| crystal | space group | theory | remark | calculated bandgap [eV] |
|---|---|---|---|---|
| MnFCl | #216 | HSE06 | not the ground state | 5.23 |
| LuCuBiI | #156 | PBEsol | - | 0.00 |